Crystal  Space group  System  Theory  Remark  Result
CaCl2  P42/mnm  -  LDA  -  directional harmonic mean hole mass ⟨1/mh*⟩⁻¹ 2.047 m₀
Hf2PbSrO6  I-42m  -  PBE  doubtful  directional harmonic mean hole mass ⟨1/mh*⟩⁻¹ 1.475 m₀
Ti2PbBaO6  Pmm2  same cell size and shape as BaPbZr2O6  PBE  doubtful  directional harmonic mean hole mass ⟨1/mh*⟩⁻¹ 1.208 m₀
CdZnS2  P3m1  +1% biaxial strain in the (10-10) plane  vdW-DF-C09  -  directional harmonic mean hole mass ⟨1/mh*⟩⁻¹ 0.448 m₀; energy difference ΔE with respect to the unstrained lattice 1.419 meV atom⁻¹; average in-plane stress (tensile positive) 0.989 GPa
β-quartz SiO2  -  +1.5% (10-10) biaxial strain  SCAN  doubtful  directional harmonic mean hole mass ⟨1/mh*⟩⁻¹ 3.039 m₀
GeSi15  P3m1  -  GFN1-xTB (tight binding)  doubtful: the gap is so narrow that the bands may be inverted  directional harmonic mean hole mass ⟨1/mh*⟩⁻¹ 0.379 m₀
Na2AlInSi4O12  C2  +2.4% biaxial strain in the (001) plane, other dimensions held  mBJ  -  directional harmonic mean hole mass ⟨1/mh*⟩⁻¹ 4.292 m₀
Pb3ZrTi2O9  P4/mmm  -  PBE  -  directional harmonic mean hole mass ⟨1/mh*⟩⁻¹ 1.647 m₀